Calculated properties

formula  space group  theory  surface energy per unit area [J/m^2]
Cu2NiCl6(10-1) slab  C2/m, No. 12  r²SCAN+U  0.05
Ta3W(001) slab  P4/nmm, No. 129  DFT-r2SCAN  2.77
In2GePo(110) slab  I-42d, No. 122  r²SCAN+rVV10  0.53
Zr3O(11-20) slab  P63/mcm, No. 193  DFT-r2SCAN  1.81